Zr2TeO7 (P21/c) was studied in TASK, where its theoretical direct–fundamental bandgap difference (TASK) equals 0.00 eV. Within TASK, Ta8Ir8Cu3Ga3Sn5 (R3m) is found to have a theoretical direct–fundamental bandgap difference (TASK) of 0.00 eV.